DFT results

Task: estimate the PBE result for NbSi5C6 (P3m1) (+1.6% biaxial strain in the (0001) plane).
Answer: density of states within about 0.4 eV of the Fermi level 0.190 states/eV per atom

Q: What does PBEsol give for LaIn3Si2 (P6/mmm, no. 191)?
A: The calculated band gap is 0.00 eV.